First-principles data

* Mg2Rh3Zn (Cmmm): r²SCAN mean Bader charge on magnesium atoms 1.59 e, mean Bader charge on rhodium atoms -1.18 e, mean Bader charge on zinc atoms 0.35 e